Relaxed structures from a DFT study of these cases:
- Rh in place of one Si atom in the top plane of the Si-terminated ZrSi2(021) surface; axes c < a < b
- Rh in place of one Si atom 0.4 Å below the Si-terminated ZrSi2(021) surface; axes c < a < b
- Rh in place of one Si atom 5.3 Å below the Si-terminated ZrSi2(021) surface; axes c < a < b
- Rh in place of one Si atom 5.6 Å below the Si-terminated ZrSi2(021) surface; axes c < a < b

They can include metastable forms, forms that only their symmetry keeps from distorting, and reference structures, such as a clean host or a free molecule. Many lattices were held, and may come from another functional. Learned potentials proposed many of the starting structures, and made any amorphous part.

A slab (1 Rh, 31 Si and 16 Zr atoms), relaxed in rev-vdW-DF2 with the first 16 atoms held:
48
Lattice="8.4584 0 0 -1.6152 7.2137 0 0 0 25.7" pbc="T T F"
Si 7.926 1.775 5.5
Si 7.119 5.381 5.5
Si 4.59 1.028 5.852
Si 3.782 4.634 5.852
Zr 1.922 0.43 6.544
Zr 1.115 4.037 6.544
Zr 6.049 3.248 6.8
Zr 5.241 6.855 6.8
Si 3.381 2.651 7.493
Si 2.574 6.258 7.493
Si 0.045 1.904 7.844
Si -0.763 5.511 7.844
Si 6.331 1.417 8.789
Si 5.524 5.024 8.789
Si 2.995 0.67 9.141
Si 2.187 4.277 9.141
Zr 0.33 0.073 9.843
Zr -0.479 3.681 9.84
Zr 4.462 2.893 10.14
Zr 3.655 6.501 10.14
Si 1.799 2.299 10.801
Si 0.993 5.905 10.799
Si 6.894 1.545 11.13
Si 6.086 5.152 11.131
Si 4.749 1.065 12.129
Si 3.937 4.67 12.129
Si 1.399 0.315 12.46
Si 0.59 3.922 12.453
Zr 6.386 3.328 13.11
Zr 5.577 6.931 13.107
Zr 2.873 2.536 13.436
Zr 2.062 6.149 13.435
Si 0.196 1.944 14.09
Si -0.608 5.548 14.083
Si 5.381 1.209 14.479
Si 4.577 4.815 14.477
Si 2.414 4.327 15.43
Si 3.241 0.731 15.461
Si 7.432 3.566 15.814
Si 6.612 7.162 15.781
Zr 4.745 2.968 16.441
Zr 3.935 6.557 16.441
Zr 1.292 2.164 16.662
Zr 0.485 5.813 16.652
Si 7.101 1.591 17.306
Si 6.324 5.21 17.302
Rh 3.511 0.809 17.775
Si 2.622 4.372 17.792

A slab (1 Rh, 31 Si and 16 Zr atoms), relaxed in rev-vdW-DF2 with the first 16 atoms held:
48
Lattice="8.4584 0 0 -1.6152 7.2137 0 0 0 25.7" pbc="T T F"
Si 7.926 1.775 5.5
Si 7.119 5.381 5.5
Si 4.59 1.028 5.852
Si 3.782 4.634 5.852
Zr 1.922 0.43 6.544
Zr 1.115 4.037 6.544
Zr 6.049 3.248 6.8
Zr 5.241 6.855 6.8
Si 3.381 2.651 7.493
Si 2.574 6.258 7.493
Si 0.045 1.904 7.844
Si -0.763 5.511 7.844
Si 6.331 1.417 8.789
Si 5.524 5.024 8.789
Si 2.995 0.67 9.141
Si 2.187 4.277 9.141
Zr 0.323 0.069 9.845
Zr -0.488 3.682 9.842
Zr 4.46 2.901 10.139
Zr 3.657 6.494 10.136
Si 1.798 2.3 10.791
Si 0.997 5.906 10.774
Si 6.911 1.55 11.15
Si 6.1 5.156 11.14
Si 4.753 1.059 12.097
Si 3.979 4.688 12.145
Si 1.389 0.29 12.467
Si 0.566 3.945 12.462
Zr 6.367 3.326 13.13
Zr 5.57 6.928 13.125
Zr 2.877 2.543 13.407
Zr 2.045 6.143 13.404
Si 0.31 1.968 13.919
Si -0.63 5.538 14.166
Si 5.154 1.146 14.425
Si 4.561 4.822 14.521
Si 3.091 0.691 15.423
Si 2.345 4.319 15.392
Rh 7.119 1.593 15.513
Si 7.381 3.787 16.032
Si 6.679 6.936 16.031
Zr 4.655 2.968 16.457
Zr 3.86 6.519 16.488
Zr 1.287 2.195 16.649
Zr 0.514 5.796 16.754
Si 6.194 5.175 17.553
Si 2.617 4.34 17.737
Si 3.484 0.819 17.753

A slab (1 Rh, 31 Si and 16 Zr atoms), relaxed in rev-vdW-DF2 with the first 16 atoms held:
48
Lattice="8.4584 0 0 -1.6152 7.2137 0 0 0 25.7" pbc="T T F"
Si 7.926 1.775 5.5
Si 7.119 5.381 5.5
Si 4.59 1.028 5.852
Si 3.782 4.634 5.852
Zr 1.922 0.43 6.544
Zr 1.115 4.037 6.544
Zr 6.049 3.248 6.8
Zr 5.241 6.855 6.8
Si 3.381 2.651 7.493
Si 2.574 6.258 7.493
Si 0.045 1.904 7.844
Si -0.763 5.511 7.844
Si 6.331 1.417 8.789
Si 5.524 5.024 8.789
Si 2.995 0.67 9.141
Si 2.187 4.277 9.141
Zr 0.343 0.078 9.817
Zr -0.5 3.676 9.814
Zr 4.469 2.894 10.132
Zr 3.657 6.503 10.12
Si 1.814 2.305 10.742
Si 1.004 5.906 10.742
Si 6.908 1.511 11.154
Si 6.107 5.198 11.151
Si 4.706 1.04 12.136
Si 3.929 4.688 12.111
Si 0.592 3.928 12.358
Zr 6.265 3.305 13.084
Zr 5.505 6.91 13.171
Zr 2.83 2.563 13.389
Zr 2.035 6.113 13.401
Si 0.057 2.177 13.972
Si -0.637 5.279 13.977
Rh 1.225 0.279 14.376
Si 5.362 1.204 14.513
Si 4.478 4.793 14.5
Si 2.266 4.291 15.379
Si 3.238 0.744 15.458
Si 7.347 3.55 15.781
Si 6.401 7.118 16.054
Zr 4.626 2.942 16.483
Zr 3.782 6.524 16.476
Zr 1.19 2.152 16.707
Zr 0.387 5.788 16.704
Si 7.037 1.654 17.394
Si 6.278 5.123 17.4
Si 2.513 4.349 17.718
Si 3.352 0.761 17.786

A slab (1 Rh, 31 Si and 16 Zr atoms), relaxed in rev-vdW-DF2 with the first 16 atoms held:
48
Lattice="8.4584 0 0 -1.6152 7.2137 0 0 0 25.7" pbc="T T F"
Si 7.926 1.775 5.5
Si 7.119 5.381 5.5
Si 4.59 1.028 5.852
Si 3.782 4.634 5.852
Zr 1.922 0.43 6.544
Zr 1.115 4.037 6.544
Zr 6.049 3.248 6.8
Zr 5.241 6.855 6.8
Si 3.381 2.651 7.493
Si 2.574 6.258 7.493
Si 0.045 1.904 7.844
Si -0.763 5.511 7.844
Si 6.331 1.417 8.789
Si 5.524 5.024 8.789
Si 2.995 0.67 9.141
Si 2.187 4.277 9.141
Zr 0.325 0.076 9.808
Zr -0.496 3.676 9.82
Zr 4.462 2.899 10.126
Zr 3.66 6.498 10.13
Si 1.773 2.271 10.817
Si 0.959 5.92 10.82
Si 6.905 1.532 11.157
Si 6.125 5.178 11.163
Si 4.68 1.051 12.109
Si 3.94 4.671 12.129
Rh 1.35 0.305 12.409
Si 0.539 3.911 12.445
Zr 6.325 3.307 13.121
Zr 5.512 6.923 13.155
Zr 2.817 2.55 13.414
Zr 2.019 6.112 13.416
Si 0.194 1.874 14.023
Si -0.642 5.605 14.023
Si 5.29 1.192 14.485
Si 4.528 4.798 14.509
Si 3.108 0.699 15.376
Si 2.351 4.315 15.411
Si 7.396 3.547 15.747
Si 6.565 7.162 15.825
Zr 4.666 2.938 16.461
Zr 3.85 6.552 16.461
Zr 1.231 2.173 16.7
Zr 0.421 5.768 16.696
Si 7.08 1.625 17.299
Si 6.289 5.156 17.283
Si 3.375 0.756 17.719
Si 2.579 4.367 17.745

A slab (1 Rh, 31 Si and 16 Zr atoms), relaxed in rev-vdW-DF2 with the first 16 atoms held:
48
Lattice="8.4584 0 0 -1.6152 7.2137 0 0 0 25.7" pbc="T T F"
Si 7.926 1.775 5.5
Si 7.119 5.381 5.5
Si 4.59 1.028 5.852
Si 3.782 4.634 5.852
Zr 1.922 0.43 6.544
Zr 1.115 4.037 6.544
Zr 6.049 3.248 6.8
Zr 5.241 6.855 6.8
Si 3.381 2.651 7.493
Si 2.574 6.258 7.493
Si 0.045 1.904 7.844
Si -0.763 5.511 7.844
Si 6.331 1.417 8.789
Si 5.524 5.024 8.789
Si 2.995 0.67 9.141
Si 2.187 4.277 9.141
Zr 0.297 0.081 9.854
Zr -0.508 3.659 9.855
Zr 4.456 2.935 10.111
Zr 3.667 6.459 10.109
Si 1.808 2.268 10.823
Si 0.984 5.935 10.826
Si 6.753 1.51 11.135
Si 6.07 5.152 11.153
Rh 4.61 1.037 12.1
Si 3.919 4.668 12.164
Si 1.367 0.31 12.469
Si 0.528 3.906 12.484
Zr 6.311 3.318 13.138
Zr 5.507 6.911 13.146
Zr 2.776 2.563 13.489
Zr 1.986 6.087 13.489
Si 0.12 1.926 14.101
Si -0.674 5.531 14.108
Si 5.184 1.166 14.424
Si 4.495 4.798 14.539
Si 3.12 0.701 15.482
Si 2.322 4.314 15.478
Si 7.341 3.547 15.815
Si 6.536 7.152 15.816
Zr 4.636 2.912 16.493
Zr 3.821 6.571 16.488
Zr 1.192 2.166 16.725
Zr 0.378 5.765 16.724
Si 7.05 1.586 17.312
Si 6.226 5.184 17.318
Si 3.334 0.746 17.819
Si 2.552 4.366 17.803
